Calculated properties

NaInS$_2$ in P2
functional: DFT-r2SCAN
calculated density: 4.02 g/cc
signed distance to the hull of all other phases (positive above): 41 meV/atom
atomisation energy per atom: 3.41 eV/atom

BaCaMn$_2$O$_6$ in P31c
functional: r2SCAN+U
calculated density: 5.27 g/cc
signed distance to the hull of all other phases (positive above): 71 meV/atom

LiZrP in Pnma
functional: DFT-r2SCAN
calculated density: 4.59 g/cc
atomisation energy per atom: 4.62 eV/atom
DOS at E$_F$: 0.329 per eV per atom

LuTiTaO$_6$ in Cc
functional: DFT-PBE
calculated density: 7.81 g/cc
signed distance to the hull of all other phases (positive above): 43 meV/atom
atomisation energy per atom: 7.15 eV/atom

Rb$_2$Pt$_3$Se$_4$ in Fddd
functional: r2SCAN+rVV10
calculated density: 7.43 g/cc
signed distance to the hull of all other phases (positive above): 13 meV/atom
atomisation energy per atom: 4.19 eV/atom

ThVO4F in Pnma
functional: DFT-r2SCAN
calculated density: 5.51 g/cc
signed distance to the hull of all other phases (positive above): -33 meV/atom
atomisation energy per atom: 6.71 eV/atom

YRh$_6$SnB$_2$ in Fm$\bar{3}$m
functional: DFT-r2SCAN
calculated density: 9.90 g/cc
atomisation energy per atom: 5.85 eV/atom
DOS at E$_F$: 0.64 per eV per atom

MoCrCo$_2$B$_6$ in Amm2
functional: DFT-PBE
calculated density: 6.80 g/cc
signed distance to the hull of all other phases (positive above): 48 meV/atom
atomisation energy per atom: 6.17 eV/atom
DOS at E$_F$: 0.34 per eV per atom

CaMnC in P4/nmm
functional: DFT-r2SCAN
calculated density: 3.62 g/cc
atomisation energy per atom: 4.41 eV/atom
DOS at E$_F$: 0.239 per eV per atom

BaRhN in P6$_3$/mmc
functional: r2SCAN+rVV10
calculated density: 5.53 g/cc
signed distance to the hull of all other phases (positive above): 36 meV/atom
atomisation energy per atom: 4.85 eV/atom
DOS at E$_F$: 0.14 per eV per atom

Al$_2$Se$_2$S in Imm2
functional: r2SCAN+rVV10
calculated density: 3.40 g/cc
signed distance to the hull of all other phases (positive above): 19 meV/atom
atomisation energy per atom: 4.26 eV/atom

Li$_2$SiF$_6$ in P$\bar{3}$1m
functional: DFT-r2SCAN
calculated density: 3.20 g/cc
signed distance to the hull of all other phases (positive above): 29 meV/atom
atomisation energy per atom: 4.81 eV/atom
experiment: Li2SiF6 (hexagonal, P321): density 2.8 g/cm³